the aqueous cleavage of the Al-O bond of AlF2(H2O)-OAl(OH)2(H2O) (a cluster model of Al2O3) by HF, 3 further explicit waters, etchant at 1 mol/L, a path on which the metal first binds the new group by ωB97M-V/SMD//B3LYP-D4 (remark: this method missed its lab check; the change with temperature is unreliable; the metal has fewer neighbors than in many solids, so may react far more easily than its film; the metal may hold too few waters; ωB97M-V's barriers on metals are below measured ones; forms with a further bridge, which can be much lower, were left out) -> free energy of activation ΔG_act (80 °C, max. rise from reactants or any prior minimum) 27.9 kJ/mol, decadic logarithm of the Eyring–Polanyi rate per bond in s⁻¹ at 80 °C with etchant at 1 mol dm⁻³ 8.7
clean Si(001)-2×1, band of the Si-H stretch of SiH bonded to two Si and Sn (one mode per cell) at the reacting site after the step SiH4(g) → SiH3* + H* (at the two atoms of one dimer (bare Si and bare Sn)), 2.4 nm² cell by DFT (PBEsol) (remark: the product may have lower forms) -> ω_harm 2094 cm^-1
(Zn, W)-codoped w-AlN with Zn on 25% and W on 8.33% of cation sites, stress-free, one quasi-random Al32Zn12W4N48 cell, lowest unconstrained path found for polarization reversal in 48 formula units by DFT-LDA (remark: not checked against measurements) -> polarization switching barrier 89.2 meV per formula unit
B–Ga pair (neutral atoms, isolated), lowest electronic state found, relative to the separate atoms by scalar-relativistic r2SCAN (remark: not checked against measurements) -> interaction potential at an internuclear distance of 0.1 Å 10847.7 eV, interaction potential at an internuclear distance of 0.125 Å 7527.9 eV, interaction potential at an internuclear distance of 0.15 Å 5448.6 eV, interaction potential at an internuclear distance of 0.2 Å 3090.8 eV, interaction potential at an internuclear distance of 0.25 Å 1906.8 eV, interaction potential at an internuclear distance of 0.3 Å 1263.2 eV